* gas-phase reaction GaF3(PH3) → GaF3 + PH3: PBE0-D3(BJ) (remark: this method missed its lab check) bond dissociation enthalpy at 298 K 88.1 kJ/mol, reaction entropy at 298 K and 1 bar 131 J/(mol K)
* gas-phase reaction BiCl2(OtBu) → BiCl2 + OtBu: r2SCAN-D4//PBE0-D3(BJ) (remark: not checked against measurements) bond dissociation enthalpy at 298 K 241.8 kJ/mol
* gas-phase reaction WCl5(thf) → WCl5 + THF, thf: tetrahydrofuran: CCSD(T)//PBE0-D3(BJ) (remark: spin-orbit coupling is treated only roughly) bond dissociation enthalpy at 298 K 100.9 kJ/mol
* the gas-phase reaction AlEt2Cl → AlEtCl + Et: ωB97M(2)//PBE0-D3(BJ) (remark: not checked against measurements) bond dissociation enthalpy at 298 K 326.7 kJ/mol
* gas-phase reaction W(CO)5(PF3) → W(CO)4(PF3) + CO: CCSD(T)//PBE0-D3(BJ) bond dissociation enthalpy at 298 K 186.5 kJ/mol
* gas-phase reaction B(NMe2)(OH)2 → B(NMe2)(OH) + OH: ωB97M(2)//PBE0-D3(BJ) (remark: not checked against measurements) bond dissociation enthalpy at 298 K 598.5 kJ/mol
* gas-phase reaction WOCl4 → WCl4 + O: ωB97M-V//PBE0-D3(BJ) (remark: not checked against measurements; unsure, as CCSD(T) disagrees) bond dissociation enthalpy at 298 K 558.9 kJ/mol, Gibbs energy of reaction at 298 K and 1 bar 512 kJ/mol, Gibbs energy of reaction at 500 K and 1 bar 482 kJ/mol, Gibbs energy of reaction at 700 K and 1 bar 453 kJ/mol
* gas-phase reaction InMe2(OtBu) → InMe2 + OtBu: PBE0-D3(BJ) (remark: not checked against measurements) bond dissociation enthalpy at 298 K 319.9 kJ/mol, reaction entropy at 298 K and 1 bar 182 J/(mol K)
* gas-phase reaction BiCl2(OMe) → BiCl2 + OMe: PBE0-D3(BJ) (remark: not checked against measurements) bond dissociation enthalpy at 298 K 238.2 kJ/mol, reaction entropy at 298 K and 1 bar 165 J/(mol K)
* gas-phase reaction CoCl2(PH3) → CoCl2 + PH3: ωB97M-V//PBE0-D3(BJ) (remark: this method missed its lab check) bond dissociation enthalpy at 298 K 56.8 kJ/mol, Gibbs energy of reaction at 298 K and 1 bar 24 kJ/mol, Gibbs energy of reaction at 500 K and 1 bar 1 kJ/mol, Gibbs energy of reaction at 700 K and 1 bar -23 kJ/mol
* the gas-phase reaction TeH(SiMe3) → TeH + SiMe3: r2SCAN-D4//PBE0-D3(BJ) (remark: spin-orbit coupling is treated only roughly) bond dissociation enthalpy at 298 K 269.7 kJ/mol
* gas-phase reaction MgCp(NEtMe) → MgCp + NEtMe: r2SCAN-D4//PBE0-D3(BJ) (remark: not checked against measurements) bond dissociation enthalpy at 298 K 262.2 kJ/mol